HSE run on GaAlN2 [Pna21] finished: complexity factor of the holes in HSE06 = 1.6, hole mass in HSE06, in the lightest direction = 0.58 mₑ, hole mass in HSE06, in the heaviest direction = 2.48 mₑ, least vertical distance from the holes' band to the next, near its edge, in HSE06 = 0.00 eV, assured complexity factor of the holes in HSE06 = 1.6, assured density-of-states mass of the holes in HSE06 = 1.60 mₑ
GGA-PBEsol run on beta-trilithium vanadate finished: magnetic moment = 0.00 μB/atom
r²SCAN run on V3Mn5Si16 (vanadium manganese silicide) [No. 12], (10-2)-oriented surface finished: work function = 4.24 eV
r²SCAN run on Al3CuP2Se2 [No. 115] finished: density = 3.60 g/cm³, energy above competing phases = 6 meV/atom, cohesive energy = 4.06 eV/atom